Simulation summary

We ran LDA on Mg3Zn3S2Se2Te2 in P1 and found that its effective mass of electrons is 0.14 m₀.
We ran r2SCAN on Ti3Pt3SnSi2 in Imm2 (remark: doubtful) and found that its effective mass of electrons is 0.59 m₀.
We ran PBEsol+D3(BJ) on CsRb2MgBr5 in Immm and found that its effective mass of electrons is 0.35 m₀.
When SnPtS2Se2 in C2/m is calculated with r2SCAN+D3(BJ) (remark: doubtful), the effective mass of electrons is 0.49 m₀.
When Y3Sc2Ga2N7 in I4/mmm is calculated with v2-sregTM, the effective mass of electrons is 0.21 m₀.
We ran PBEsol on SrMgS2 in P4/mmm and found that its effective mass of electrons is 0.19 m₀.
When RbClF2 in C2/m is calculated with r2SCAN, the effective mass of electrons is 1.59 m₀.
When Mg4BiPN6 in Cm is calculated with LAK, the effective mass of electrons is 0.41 m₀.
We ran LDA+U on SnTiO3 in P21/m and found that its effective mass of electrons is 0.62 m₀.
When TlAlPAs in Cc is calculated with rev-vdW-DF2 (remark: doubtful: the gap is so narrow that the bands may be inverted), the effective mass of electrons is 0.03 m₀.
We ran mBEEF on Ga2Al2N3P in Cmm2 and found that its effective mass of electrons is 0.24 m₀.
We ran r2SCAN+D3(BJ)-ATM on Sr3VBiO8 in R3m and found that its effective mass of electrons is 0.39 m₀.
We ran PBEsol on LaBiO2Se in P21/m (remark: doubtful) and found that its effective mass of electrons is 0.83 m₀.
We ran HSE06 on Mg3CdSSeTe2 in Cm and found that its effective mass of electrons is 0.22 m₀.
When K2TlPO4 in I-42m is calculated with HLE16 (remark: doubtful), the effective mass of electrons is 1.58 m₀.
We ran r2SCAN on Li2SrSe2 in P-3m1 and found that its effective mass of electrons is 0.62 m₀.